[r²SCAN] O vacancy near the amorphous Al2O3/β-Ga2O3(-201) interface, 5.0 Å into the amorphous Al2O3 from interface 1 (remark: one site in one model; one charge is only metastable; a lower structure may be missing; the same calculation in HSE06 missed its lab check): (+2/+1) trap energy level above the β-Ga2O3 valence band (ET − EV) = 4.10 eV, (+2/0) trap energy level above the β-Ga2O3 valence band (ET − EV) = 3.70 eV